Q: What does RPBE//rev-vdW-DF2 give for the reaction Mo((CH3)3CN)2Cl2* + B* → Mo((CH3)3CN)2Cl* + BCl* on Mo(110) precovered with 24.0 B per nm² (surface cell area 1.75 nm²) (remark: an adsorbed state may be short-lived; the barrier may be far too high, as the path may not begin at the reactant's lowest pose; the search may have missed a lower arrangement of the layer)?
A: The activation barrier with respect to the separately adsorbed reactants is 1.58 eV.

Task: estimate the r2SCAN+rVV10//rev-vdW-DF2 result for Al(CH3)* + H* → Al* + CH4* on the Pt(111) surface (remark: the same calculation in rev-vdW-DF2 missed its lab check).
Answer: activation barrier with respect to the separately adsorbed reactants 1.55 eV

Q: What does RPBE//rev-vdW-DF2 give for the step N2H4* + Cl* → NH2NH* + HCl* on Ir(111) with a preadsorbed Cl coverage of 7.8 nm⁻² (surface cell area 1.03 nm²) (remark: the layer rearranges into a higher form than its reference, and a lower one may exist; the barrier may be too high, as the path starts above the reactants' lowest state; the search may have missed a lower arrangement of the layer)?
A: The activation barrier with respect to the separately adsorbed reactants is 0.73 eV.

Q: What does RPBE//rev-vdW-DF2 give for the reaction Ru(CO)4* + O* → Ru(CO)3* + CO2* on Ru(0001) precovered with 10.1 O per nm² (1.59 nm² cell) (remark: a ligand is bound by another atom than usual; the barrier may be too high, as the path starts above the reactants' lowest state; the barrier may be too low, as DFT didn't follow the whole path; DFT didn't follow the whole path)?
A: The activation barrier with respect to the separately adsorbed reactants is 2.10 eV.

Task: estimate the optB88-vdW//rev-vdW-DF2 result for the reaction H2O* + Cl* → HCl* + OH* on Al-terminated D023-ZrAl3(110) (remark: the same calculation in rev-vdW-DF2 missed its lab check).
Answer: activation barrier with respect to the separately adsorbed reactants 0.72 eV

Task: estimate the optB88-vdW//rev-vdW-DF2 result for the reaction Rh(CH2CHCHCH2)(Cp)* + O* → Rh(CH2CHCHCH2)* + cyclo[CH(O)CHCHCHCH]* on Rh(100) (remark: the same calculation in rev-vdW-DF2 missed its lab check; an adsorbate's ring lies on the surface, and has nearly left its metal; only an estimate, as no saddle converged).
Answer: activation barrier with respect to the separately adsorbed reactants 1.39 eV

Q: What does rev-vdW-DF2 give for the reaction Sc(N(CH3)2)2* + H* → Sc(N(CH3)2)* + HN(CH3)2* on Sc/Si-terminated ScSi(010) (axes c < a < b) (remark: this method missed its lab check; the saddle is only one stage's, and another may be higher; a lower minimum lies just before the saddle; DFT didn't follow the whole path)?
A: The activation barrier with respect to the separately adsorbed reactants is 1.61 eV.

Task: estimate the RPBE//rev-vdW-DF2 result for the reaction Hf(NH2)Cp2Cl* + H* → Hf(NH2)Cp2* + HCl* on Hf/N-terminated HfN(100) (remark: the path may rise further; the barrier may be far too high, as the path may not begin at the reactant's lowest pose; only an estimate, as no saddle converged; a reactant or product has no intact minimum).
Answer: activation barrier with respect to the separately adsorbed reactants 2.85 eV

Q: What does rev-vdW-DF2 give for adsorbed ZrF2 reacting with adsorbed H to give adsorbed ZrF plus adsorbed HF on the ZrSi2(021) surface (axes c < a < b) terminated by Si (remark: this method missed its lab check; the saddle is only one stage's, and another may be higher; DFT didn't follow the whole path)?
A: The activation barrier with respect to the separately adsorbed reactants is 2.07 eV.

Q: What does optB88-vdW//rev-vdW-DF2 give for the step in which adsorbed AlH(CH3)2 and adsorbed NiCl2 react to give adsorbed AlH(CH3)2Cl and adsorbed NiCl on Al-terminated NiAl(100) (remark: the same calculation in rev-vdW-DF2 missed its lab check)?
A: The activation barrier with respect to the separately adsorbed reactants is 0.30 eV.

Q: What does RPBE//rev-vdW-DF2 give for the step in which adsorbed Al(CH3)2Cl2 and adsorbed TiCl3 react to give adsorbed Ti(CH3)Cl3 and adsorbed Al(CH3)Cl2 on Al-terminated Al3Ti(110) (remark: the barrier may be too low, as DFT didn't follow the whole path; only an estimate, as no saddle converged)?
A: The activation barrier with respect to the separately adsorbed reactants is 0.94 eV.

Q: What does RPBE//rev-vdW-DF2 give for the step in which adsorbed Al(C2H5)3Cl and adsorbed NiCl react to give adsorbed Al(C2H5)2Cl and adsorbed Ni(C2H5)Cl on Al-terminated Ni2Al3(10-11)?
A: The activation barrier with respect to the separately adsorbed reactants is 1.41 eV.

Q: What does optB88-vdW//rev-vdW-DF2 give for the reaction Al(CH3CH(CH2)CH3)3* + RuF5* → Al(CH3CH(CH2)CH3)3F* + RuF4* on Al/Ru-terminated RuAl(110) (remark: the same calculation in rev-vdW-DF2 missed its lab check; close to its periodic image, so may depend on the cell's size; further bonds break past the saddle)?
A: The activation barrier with respect to the separately adsorbed reactants is 0.36 eV.

Q: What does r2SCAN+rVV10//rev-vdW-DF2 give for the surface reaction of adsorbed Si2H6 with adsorbed Cl, giving adsorbed SiH3SiH2 and HCl, on the mixed Ni/Si-terminated (010) face of NiSi with axes ordered b < a < c (remark: the same calculation in rev-vdW-DF2 missed its lab check; an adsorbate has partly split; the barrier may be far too high, as the path may not begin at the reactant's lowest pose)?
A: The activation barrier with respect to the separately adsorbed reactants is 1.33 eV.

Q: What does optB88-vdW//rev-vdW-DF2 give for TaCl5* + Al* → TaCl4* + AlCl* at the Al-terminated (110) facet of Al3Ta with 17.2 Al per nm² already preadsorbed (surface cell area 1.4 nm²) (remark: the same calculation in rev-vdW-DF2 missed its lab check on clean surfaces' barriers; an adsorbed state may be short-lived)?
A: The activation barrier with respect to the separately adsorbed reactants is 0.09 eV.

Task: estimate the r2SCAN+rVV10//rev-vdW-DF2 result for the step Si3H8* + Cl* → SiH3SiH2SiH2* + HCl* on Si-terminated CoSi2(111) at a pre-existing Cl coverage of 9.0 per nm² (surface cell area 1.12 nm²) (remark: the same calculation in rev-vdW-DF2 missed its lab check on clean surfaces' barriers; the surface itself rearranges; the layer rearranges into a higher form than its reference, and a lower one may exist; the barrier may be too high, as the path starts above the reactants' lowest state; may include a further rebuilding of the surface; a lower path may have been missed; only an estimate, as no saddle converged).
Answer: activation barrier with respect to the separately adsorbed reactants 2.78 eV and reverse barrier height, Eb,rev, from products at infinite separation on the surface 2.31 eV

Task: estimate the rev-vdW-DF2 result for the reaction NiCl2* + Si* → NiCl* + SiCl* on Si-terminated NiSi2(111) precovered with 15.6 Si per nm² (1.15 nm² cell) (remark: this method missed its lab check on clean surfaces' barriers; an adsorbed state may be short-lived; it may split as it lands; the surface itself rearranges; a lower path, on which other bonds change too, may exist; the path may rise further; only an estimate, as no saddle converged).
Answer: activation barrier with respect to the separately adsorbed reactants 0.43 eV

Task: estimate the rev-vdW-DF2 result for the reaction step from Al(CH3)3F* and WF5* to Al(CH3)2F* and W(CH3)F5* on the W(110) facet (remark: this method missed its lab check; a pose with a barely broken bond is lower; a lower path, on which other bonds change too, may exist; the path's real top is probably higher; a lower minimum lies just before the saddle; only an estimate, as no saddle converged; further bonds break past the saddle).
Answer: activation barrier with respect to the separately adsorbed reactants 0.72 eV

Task: estimate the optB88-vdW//rev-vdW-DF2 result for the reaction MoBr4* + SiI3* → MoBr3* + SiBrI3* on Mo/Si-terminated tetragonal MoSi2(110) (remark: the same calculation in rev-vdW-DF2 missed its lab check).
Answer: activation barrier with respect to the separately adsorbed reactants 1.04 eV

Task: estimate the rev-vdW-DF2 result for the elementary step *Ir(CH2CHCH2)(CO)3 + *H → *Ir(CO)3 + *CH3CHCH2 on the Si-terminated (011) surface of IrSi (b < a < c setting) (remark: this method missed its lab check; a lower path, on which other bonds change too, may exist; a much lower path may exist).
Answer: activation barrier with respect to the separately adsorbed reactants 1.34 eV

Q: What does rev-vdW-DF2 give for the reaction HfI4* + Si* → HfI3* + SiI* on Si-terminated HfSi(210) (axes b < c < a) (remark: this method missed its lab check)?
A: The activation barrier with respect to the separately adsorbed reactants is 0.48 eV.

Q: What does RPBE//rev-vdW-DF2 give for the reaction of adsorbed Ta(CH3)NCl2 with adsorbed H to form adsorbed TaNCl2 and CH4 on the N-terminated (10-11) surface of ε-TaN?
A: The activation barrier with respect to the separately adsorbed reactants is 1.72 eV.